## isolated neutral O–Co atom pair, most stable electronic state found, E = 0 for the dissociated atoms
scalar-relativistic r2SCAN results
remark: not checked against measurements; r2SCAN's free Co atom has a configuration that isn't the lowest in CCSD(T)
V(r = 1.3 Å): -1.510 eV
V(r = 1.4 Å): -3.441 eV

## [LaF5]²⁻ anion in water, TBP geometry, singlet
ωB97M-V/SMD//B3LYP-D4 with no outer waters results
energy of the highest occupied molecular orbital: -11.024 eV
LUMO eigenvalue (state may have diffuse character): 0.728 eV
solvation free energy (continuum model): -837.3 kJ mol⁻¹
μ (center-of-mass origin): 0.22 D

## HfO2 [Pca21], interstitial As
hybrid DFT (HSE06) results
remark: a lower state may be missing; the guest may have taken a host atom's site; the host's gap may be too narrow; this method missed its lab check
transition level ε(-/3-) measured from the VBM: 4.03 eV
transition level ε(-/3-) measured down from the CBM: 2.04 eV

## low quartz (SiO2), Cu(Si) defect, N↑ − N↓ equivalent to 4 μB at q = +1 and 3 μB at q = 0
hybrid DFT (HSE06) results
remark: the same atoms are lower as another defect; the carrier changes its orbital on the way; a real capture probably passes through an excited state; such barriers missed their lab check, and real ones can be far lower
Marcus barrier for hole capture in charge state 0: 0.05 eV

## gaseous Pt(CO)3(PH3)⁺, doublet, cation of: tricarbonyl(phosphine)platinum
ωB97X-D3(BJ) results
widest angle at platinum between Pt–C and Pt–P bonds: 148 deg

## near-interface regular oxygen atom, a-Al2O3 on a-InGaZn4O7, 1.9 Å into the amorphous Al2O3 from interface 1, total charge +1, reaction: O-H → H on another O, sought towards the channel's middle
hybrid DFT (HSE06) results
remark: one path at one site in one model; not checked against measurements
forward energy barrier: 1.60 eV

## OH-terminated a-WO3 (4.1 OH/nm²) as a model for tungsten native oxide, bis(acetylacetonato)dioxomolybdenum adsorbed, cell footprint 1.46 nm²
transition-state theory on HSE06-D3(BJ)//r2SCAN+rVV10 results
remark: not checked against measurements; one patch of a glass that a learned potential made
activation energy of non-dissociative desorption at 250 °C (Arrhenius): 1.41 eV
base-10 logarithm of the rate constant for desorption of the intact molecule in s⁻¹ at 150 °C: 2.8
base-10 logarithm of the rate constant for desorption of the intact molecule in s⁻¹ at 250 °C: 6.1
base-10 logarithm of the rate constant for desorption of the intact molecule in s⁻¹ at 350 °C: 8.3
base-10 logarithm of the rate constant for desorption of the intact molecule in s⁻¹ at 450 °C: 9.8

## gaseous C6H6, name: benzene
binary-encounter-Bethe (BEB) theory on Hartree-Fock orbitals with an ωB97M-V threshold results
remark: not checked against measurements
electron energy at the ionization cross section maximum: 74 eV

## atomic H adsorbed on Ni-terminated δ-Ni2Si(100) (axes b < a < c) precovered with 1.9 (EtCp) per nm², 1.57 nm² of surface per periodic cell
r2SCAN+rVV10//rev-vdW-DF2 results
remark: the same calculation in rev-vdW-DF2 missed its lab check on clean surfaces; the clean surface's cell may differ in width
coverage-induced change in adsorption energy from the clean surface (positive if weaker): 0.16 eV

## Ir/ZrN/Ir sandwich with fcc (111) metal and a 4-plane B1 ZrN(001) interlayer, written from the bottom layer up, lattice-matched with 5:3:5 surface cells, strains up to 1.8%, close-packed rows misoriented by 14° at the lower interface and 14° at the upper, upper lead in the same crystal orientation as the lower
DFT (r2SCAN) results
remark: an idealized interface
areal Bader charge density of the bottom Ir: -5.7 e/nm²
net Bader charge per unit area of the ZrN: 11.4 e/nm²
Bader charge transfer per unit area, top Ir (positive when this Ir donates electrons): -5.7 e/nm²

## amorphous multicomponent oxide with In, Ga and Zn cations in a mole ratio of 2:1:1, O atom (bonded to 1 In, 1 Ga and 2 Zn; 3.27 Å from the defect) at an O vacancy holding one H (charge +1; as H on metal; the missing O was bonded to 1 In, 1 Ga and 1 Zn; nearest metals Ga at 1.8 Å, In at 2.3 Å, Zn at 2.6 Å, Ga at 3.3 Å and Zn at 3.5 Å)
DFT (r2SCAN) results
remark: such values missed their lab check; a learned potential made the glass
¹⁷O quadrupolar coupling constant C_Q: 3.58 MHz
η (EFG): 0.56

## the gas-phase reaction TiMe4 + H2S → TiMe3(SH) + CH4
ωB97M(2)//PBE0-D3(BJ) results
remark: not checked against measurements; the barrier from the reactants' complex may be much higher
Δ‡H (one step, 298 K, from separated reactants): 39.0 kJ mol⁻¹

## threefold-coordinated Si defect (bonded to three Si) to which F is added, near the interface of Si2N2O on (001)-oriented Si, 1.0 Å from interface 2 on the Si side
hybrid DFT (HSE06) results
remark: one site in one model; the site was built around H, so may be tight; a lower structure may be missing; not checked against measurements
binding energy of F relative to a free F atom (positive if bound), charge state 0 before and after binding: 5.33 eV
energy required to remove F as a free atom with EF at the top of the Si valence band: 5.33 eV
F detachment energy to a free atom (electron chemical potential at Si midgap, positive if bound): 5.33 eV
binding energy relative to an isolated F atom with the Fermi level at the Si conduction band minimum (positive = bound): 5.14 eV

## InGaZnO4 quenched into the amorphous state at 3 K ps⁻¹, O atom (of a hydroxyl; neighbours Ga at 1.92 Å (which has 5 O), In at 2.18 Å (5 O); H at 0.971 Å; 0.97 Å from the defect) at interstitial H (charge -1; as a hydroxyl; nearest metals Ga at 2.4 Å, In at 2.7 Å, Ga at 2.7 Å, In at 2.9 Å and Ga at 3.2 Å)
DFT (r2SCAN) results
remark: such values missed their lab check; a learned potential made the glass; it may ionize in a larger cell; metals trap two of the electrons, and in HSE06 such forms are almost never as stable as charge +1; the sign means little, as η is near 1
¹⁷O quadrupolar coupling constant C_Q: 6.91 MHz
η (EFG): 0.83

## TiPt8 [I4/mmm], (100) top surface, current in that plane and perpendicular to [001], single crystal with fully diffuse surfaces
r2SCAN + a Boltzmann size-effect model results
remark: not checked against measurements; its bulk resistivity comes from a calculation that missed its lab check
ρ(295 K) of a square wire, w = h = 5 nm: 27.7 μΩ·cm
ρ(295 K) of a square wire, w = h = 10 nm: 20.4 μΩ·cm
ρ(295 K) of a square wire, w = h = 20 nm: 16.6 μΩ·cm

## gaseous CuH⁺, doublet, cation of: copper monohydride
ωB97X-D3(BJ) results
Hirshfeld charge on Cu: 0.96 e
Hirshfeld charge on H: 0.04 e
Hirshfeld spin population ρ_spin(Cu): 0.64
Hirshfeld spin population ρ_spin(H): 0.36

## amorphous multicomponent oxide with In, Ga and Zn cations in a mole ratio of 5:1:6, Zn atom (bonded to 4 O at 1.89 to 2.07 Å), pristine structure from quench run 2
LAK on r2SCAN geometries results
remark: such values missed their lab check; a learned potential made the glass
QCC C_Q for Zn-67: 34.9 MHz

## reaction of adsorbed HCl with adsorbed O to give adsorbed OH and adsorbed Cl on the (111) surface of NiSi terminated by both Ni and Si
rev-vdW-DF2 results
remark: not checked against measurements
surface reaction energy ΔE, each adsorbate in its own cell: -1.38 eV

## gaseous GaH2(OH2), name: aquadihydridogallium
ωB97M-V without VV10//ωB97X-D3(BJ) results
electric dipole moment: 3.30 D

## LiNbO3 [R3c], LiNbO3-type structure, in tension along [10-10], other stresses relaxed
DFT (PBEsol) results
remark: not checked against measurements; the functionals may not fail in the same way
engineering strain at the peak of the tensile stress–strain curve: 8.8 %

## BN [F-43m, no. 216], C(N) defect, 0 charge state, S = 1/2, near-C3v symmetry
PBEsol on HSE06 geometries results
sum of B atomic spin populations: 0.21 electrons
sum of C atomic spin populations: 0.28 electrons
sum of N atomic spin populations: 0.52 electrons

## the reaction CH3C* → CH3* + C* on Rh(211)
optB88-vdW//rev-vdW-DF2 results
remark: the same calculation in rev-vdW-DF2 missed its lab check
forward activation barrier from the adsorbed reactant: 1.36 eV

## diamond cubic Si [Fd-3m], interstitial C, charge 0
DFT (r2SCAN) results
remark: such values missed their lab check; one k-point can split like atoms by about 0.3 eV; the frozen core may make Si's shifts 10 to 20% too large
initial-state chemical shift of the Si 2p binding energy with respect to the defect-free host, averaged over 2 atoms located 4.0 Å from the center of the defect: 0.13 eV

## platinum oxide Pt3O4 [Pm-3n, no. 223], r2SCAN-relaxed structure
LAK + Boltzmann transport with a constant mean free path results
remark: the same calculation in r2SCAN missed its lab check
nH(295 K) from the magnitude of the mean Hall coefficient: 5.72 ×10²² cm⁻³
μ_Hall/ℓ (T = 295 K, MFP ℓ in nm): 0.654 cm²/Vs